Simulation summary

crystal; symmetry; method; G [GPa]; modulus of elasticity [GPa]
Ba1 Cu9 Ge4; I4/mcm, no. 140; r2SCAN; 60; 154